DFT results

| Compound | Space group | System | Method | Proportion of lattice thermal conductivity due to interband phonon tunnelling at 300 K (Boltzmann transport, machine-learned interatomic potential) [%] | Relative weight of the four-phonon channel in the scattering of phonons that carry heat, from MLIP-based Boltzmann transport at 300 K [%] | Λ50 at 300 K (phonon BTE, MLIP) [nm] | Lattice contribution to the a-axis thermal conductivity at 300 K (MLFF + BTE) [W m-1 K-1] | Lattice thermal conductivity along the b axis at 300 K from the Boltzmann transport equation with a machine-learning potential [W m-1 K-1] | Lattice thermal conductivity κL in the c direction at 300 K from the phonon BTE with a machine learning interatomic potential [W m-1 K-1] | experiment |
|---|---|---|---|---|---|---|---|---|---|---|
| ThHf2N4 | Cmcm | temperature: 300 | Boltzmann equation in PET-MAD, on a structure that the potential relaxed and DFT didn't | 5.77 | 11.2 | 22.0 | 9.71 | 6.85 | 5.91 | - |
| lead titanate | P4mm, no. 99 | temperature: 300 | Boltzmann equation in PET-OMat, on a structure that the potential relaxed and DFT didn't | 13.09 | 16.6 | 12.2 | 5.18 | 5.18 | 2.19 | thermal conductivity = 2 W/(m K) (single crystal) |
| CdIn3AsSe4 | P1 | temperature: 300 | Boltzmann equation in PET-MAD, on a structure that the potential relaxed and DFT didn't | 1.45 | 10.3 | 95.7 | 3.44 | 3.93 | 4.32 | - |
| calcium telluride | Fm-3m, no. 225 | temperature: 300 | Boltzmann equation in PET-MAD, on a structure that the potential relaxed and DFT didn't | 0.71 | 11.2 | 30.2 | 8.47 | 8.47 | 8.47 | - |
| Mg2Sn2As3P | C2 | temperature: 300 | Boltzmann equation in PET-MAD, on a structure that the potential relaxed and DFT didn't | 0.00 | 9.0 | 189.5 | 13.36 | 12.02 | 11.98 | - |
| Li2CdSnSe4 | Pmn21, no. 31 | temperature: 300 | Boltzmann equation in PET-MAD, on a structure that the potential relaxed and DFT didn't | 2.00 | 14.0 | 77.4 | 4.48 | 2.90 | 3.75 | - |